{"formula": "ReWSe₄", "sg": "Pm", "xc": "r²SCAN+rVV10", "DOS within ~0.4 eV of EF [states/eV per atom]": 0.288}